With LDA, we obtain for TaVC2 (P63mc) (remark: without LO-TO splitting) an ω_max(Γ) of 703 cm⁻¹.

Calculations on MnIrNiIn (F-43m) with PET-OMat-S (machine-learned potential) (remark: without LO-TO splitting) yield an ω_max(Γ) of 195 cm⁻¹.

With PBE, we obtain for ScGaAl2N4 (Pm) (+1.6% biaxial strain in the (001) plane, other dimensions held) (remark: without LO-TO splitting) an ω_max(Γ) of 671 cm⁻¹.

Calculations on TiGe (P63/mmc) with PBEsol (remark: without LO-TO splitting) yield an ω_max(Γ) of 332 cm⁻¹.

Calculations on Ca4ZnO5 (I4/m) with rigid-ion Morse (force field) (remark: without LO-TO splitting) yield an ω_max(Γ) of 563 cm⁻¹.

With rigid-ion Morse (force field), we obtain for SnGeO4 (Cmmm) (+5.4% shear strain between [001] and [010]) (remark: without LO-TO splitting) an ω_max(Γ) of 921 cm⁻¹.

Calculations on MgCdZnTe3 (P3m1) with PBEsol (remark: without LO-TO splitting) yield an ω_max(Γ) of 267 cm⁻¹.

With PBEsol, we obtain for AlB2-type hafnium diboride (P6/mmm) ((0001)-plane biaxial strain: +0.8%) (remark: without LO-TO splitting) an ω_max(Γ) of 792 cm⁻¹.